Calculations on the aqueous oxidation of the Ge-H bond of GeH(GeH3)(OH)-H (a cluster model of germanium) by H2O2 (3 further explicit waters, etchant at 1 mol/L, multistep oxidation) with LC-ωPBE-D3(BJ)/SMD//B3LYP-D4 (remark: this method missed its lab check) yield a Gibbs energy of the reactant complex relative to the separated reactants (25 °C) of 24.1 kJ/mol, a Gibbs energy of the first transition state relative to the separated reactants (Ge-O forms and 2 H transfers, 25 °C) of 95.8 kJ/mol, a Gibbs energy of the intermediate relative to the separated reactants (adduct, 25 °C) of 94.9 kJ/mol, a Gibbs energy of the second transition state relative to the separated reactants (H-O forms, Ge-H breaks and O-O breaks, 25 °C) of 176.1 kJ/mol and a Gibbs energy of the product complex relative to the separated reactants (25 °C) of -364.4 kJ/mol.
With DLPNO-CCSD(T)/CBS//B3LYP-D4 plus ωB97M-V/SMD solvation, we obtain for the Si–N bond-breaking reaction between HF and Si(OH)3-NH2 (silicon nitride in the cluster approximation) under aqueous conditions (1 further explicit water, etchant at 1 mol/L, associative path) (remark: this method missed its lab check) a Gibbs energy of the reactant complex relative to the separated reactants (25 °C) of 18.2 kJ/mol, a Gibbs energy of the first transition state relative to the separated reactants (Si-F forms, 25 °C) of 39.8 kJ/mol, a Gibbs energy of the intermediate relative to the separated reactants (adduct, 25 °C) of -53.4 kJ/mol, a Gibbs energy of the second transition state relative to the separated reactants (Si-N breaks, 25 °C) of -37.6 kJ/mol and a Gibbs energy of the product complex relative to the separated reactants (25 °C) of -48.8 kJ/mol.
With LC-ωPBE-D3(BJ)/SMD//B3LYP-D4, we obtain for Al–N bond cleavage in AlCl2(H2O)-NHAl(OH)2(H2O) (a cluster model of AlN) by HF together with H3O⁺ in aqueous solution (3 further explicit waters, etchant at 1 mol/L, its parts already together, a path on which the metal first binds the new group) (remark: this method missed its lab check; includes the metal's uptake of water; the metal may hold too few waters; forms with a further bridge, which can be much lower, were left out) a Gibbs energy of the reactant complex relative to the separated reactants (25 °C) of -60.7 kJ/mol, a Gibbs energy of the first transition state relative to the separated reactants (Al-F forms, 25 °C) of -38.7 kJ/mol, a Gibbs energy of the intermediate relative to the separated reactants (with the bond whole and a new group other than water on the metal, 25 °C) of -80.8 kJ/mol, a Gibbs energy of the second transition state relative to the separated reactants (Al-N breaks, 25 °C) of -19.5 kJ/mol and a Gibbs energy of the product complex relative to the separated reactants (25 °C) of -128.7 kJ/mol.
With PBE0-D3(BJ)/SMD//B3LYP-D4, we obtain for acid hydrolysis of the Si–O bond in the SiO2 cluster model SiF3-OSiH3 by aqueous H3O⁺ (6 further explicit waters, etchant at 1 mol/L, associative path) (remark: this method missed its lab check; probably too high, as the hydronium must stay beside the bond) a Gibbs energy of the reactant complex relative to the separated reactants (25 °C) of 30.7 kJ/mol, a Gibbs energy of the first transition state relative to the separated reactants (Si-O forms, 25 °C) of 39.7 kJ/mol, a Gibbs energy of the first intermediate relative to the separated reactants (adduct, 25 °C) of 26.5 kJ/mol, a Gibbs energy of the second intermediate relative to the separated reactants (adduct, 25 °C) of 23.5 kJ/mol, a Gibbs energy of the third transition state relative to the separated reactants (H transfer, 25 °C) of 37.4 kJ/mol and a Gibbs energy of the third intermediate relative to the separated reactants (adduct, 25 °C) of 38.7 kJ/mol.